solvated intermediate in oxidation of the Si-Ge bond of cluster SiH(GeH3)2-GeH3 (SiGe model) by ClO⁻ in aqueous solution, 3 further explicit waters, etchant at 1 mol/L, multistep oxidation; at this point: adduct | B3LYP-D4/C-PCM | Si–Ge_LG distance (LG: leaving group) 2.413 Å | new Si–O bond length 1.972 Å | new bond–leaving group bond angle 84 degrees
intermediate in the aqueous oxidation of the Si-Ge bond of Si(GeH3)2(OH)-GeH3 (a cluster model of SiGe) by H2O2 with NH3, 3 further explicit waters, etchant at 1 mol/L, its parts already together, multistep oxidation; at this point: adduct | B3LYP-D4/C-PCM | Si–Ge_LG distance (LG: leaving group) 2.427 Å
the fourth transition state in the aqueous cleavage of the Si-Ge bond of SiF3-Ge(SiH3)3 (a cluster model of SiGe) by OH⁻, 3 further explicit waters, etchant at 1 mol/L, associative path; at this point: H transfer | B3LYP-D4/C-PCM | Si–Ge_LG distance (LG: leaving group) 4.322 Å | magnitude of the imaginary vibrational frequency 478 cm-1
aqueous NH3-assisted hydrolysis intermediate for Si-Ge bond scission in the SiGe model cluster SiH3-GeH3, 3 further explicit waters, etchant at 1 mol/L, direct path with no adduct; at this point: with the bond broken and a new group on the center | B3LYP-D4/C-PCM | Si–Ge_LG distance (LG: leaving group) 4.380 Å | new Si–O bond length 1.664 Å | new bond–leaving group bond angle 39 degrees
second saddle point on the path by which water cleaves the Si–Ge bond of the SiGe model compound Si(OH)3-Ge(SiH3)3 in aqueous solution, 3 further explicit waters, in pure water, associative path; at this point: Si-Ge breaks and H transfer | B3LYP-D4/C-PCM | Si–Ge_LG distance (LG: leaving group) 2.606 Å | magnitude of the imaginary vibrational frequency 431 cm-1
second transition state in the aqueous oxidation of the Si-Ge bond of SiH2(OH)-GeH3 (a cluster model of SiGe) by H2O2 with HF, 3 further explicit waters, etchant at 1 mol/L, its parts already together, multistep oxidation; at this point: Ge-O forms, Si-Ge breaks, O-O breaks and 3 H transfers | B3LYP-D4/C-PCM | Si–Ge_LG distance (LG: leaving group) 2.505 Å | magnitude of the imaginary vibrational frequency 267 cm-1